hydroxylated cubic bixbyite In$_2$O$_3$(111) (3.4 bridging OH/nm²), surface In atom (bonded to 5 O; 1.3 Å below the adsorbate-free surface's top heavy atom) beside the adsorbed product of the step O-H* + ZrCp(NMe2)3 → O-Zr(C5H5)(NMe2)2* + HNMe2, adsorbed at an areal density of 0.56/nm²
functional: r2SCAN ΔSCF on r2SCAN+rVV10 geometries
remark: its lab check passed, but had no case like this; the product may have lower forms
ΔBE(In 3d5/2) vs. the substrate peak: 0.19 eV
In 3d5/2 BE shift from the substrate line (initial-state part only): 0.26 eV
final-state (screening) contribution to the In 3d5/2 binding energy shift from the substrate line: -0.07 eV